{"formula": "aqueous Ti(OSiH3)2(OH)-OSiH3", "case": "before any attack on the bond shown by the dash", "xc": "B3LYP-D4/C-PCM", "titanium–oxygen separation along the bond to the leaving group [Å]": 1.807}
{"formula": "first transition state in the aqueous cleavage of the Ti-O bond of Ti(OSiH3)2(OH)-OSiH3 (a cluster model of a silicate of Ti) by HF with H3O⁺", "case": "3 further explicit waters, etchant at 1 mol/L, its parts already together, a path on which the metal first binds the new group; at this point: Ti-F forms and H transfer", "xc": "B3LYP-D4/C-PCM", "titanium–oxygen separation along the bond to the leaving group [Å]": 1.818, "imag. freq. (abs. value) [cm-1]": 183, "forming Ti–F bond distance [Å]": 2.519, "angle between the forming bond and the leaving-group bond [°]": 78}